Calculated properties

optB88-vdW run on HfZr2S4Se2 (space group P-3m1) finished: second-order elastic constant C13 = 11.26 GPa, second-order elastic constant C33 = 41.94 GPa, second-order elastic constant C44 = 11.55 GPa, polycrystalline Poisson's ratio ν (Hill average) = 0.228
DFT-r2SCAN run on ZrTiB4 (space group P6/mmm) finished: phonon contribution to the basal-plane electrical resistivity at room temperature = 5.285 micro-ohm cm, electron-phonon coupling strength λ = 0.117, electron mean free path (EMFP) at room temperature = 42.01 nm
SevenNet-l3i5 (machine-learned potential) run on SnSrF6 (space group P312), +3.6% shear, axes [11-20] and [1-100] finished: elastic strain energy = 0.535 meV per atom, shear stress component = 0.265 GPa
DFT-HSE06 run on InTaO4 (space group I41/a), on the lattice of BiTaO4 finished: calculated bandgap energy = 3.79 eV
DFT-PBEsol run on K4Fr2I4BrCl (space group Cm) finished: average electron effective mass = 0.34 m₀
MACE-MPA-0 (machine-learned potential) run on CuRh2Hf (space group P4/mmm) finished: G_VRH = 97.54 GPa, Young's modulus (Voigt–Reuss–Hill average) = 253.4 GPa, second-order elastic constant C11 = 310.2 GPa, second-order elastic constant C12 = 147.2 GPa, second-order elastic constant C13 = 170.7 GPa, second-order elastic constant C33 = 296.4 GPa
PET-OMat-S (machine-learned potential) run on AlIrZr (space group P63/mmc) (remark: doubtful: the cell is unstable against strain in DFT) finished: second-order elastic constant C11 = -197.1 GPa, second-order elastic constant C12 = 580.2 GPa, second-order elastic constant C13 = 92.31 GPa, second-order elastic constant C33 = 263.5 GPa, second-order elastic constant C44 = 15.42 GPa
PET-OMat-S (machine-learned potential) run on AlCuRh2 (space group Fm-3m) finished: min. optical phonon freq. at Γ (imag. as negative) = 168.5 cm⁻¹
DFT-PBEsol run on HgPdF6 (space group R-3) (remark: doubtful) finished: harmonic mean of the directional hole effective masses = 3.102 m₀
SevenNet-0 (machine-learned potential) run on scheelite-type barium molybdate(VI), uniaxial strain ∥ [100]: +1.6% finished: elastic strain energy = 0.632 meV per atom, longitudinal stress in uniaxial tension (+) or compression (−) = 0.734 GPa
r²SCAN+D3(BJ)-ATM run on Ga2LuGe2 (space group I4/mmm) finished: volume = 19.7 Å³/atom
PET-OMAD-S+D3(BJ) (machine-learned potential) run on InGeAsS (space group P3m1) finished: formation energy per atom = -0.26 eV atom⁻¹